DFT results

Ca2SbH (P4/nmm) was studied in r²SCAN, where its formation enthalpy equals -1.1 eV per atom.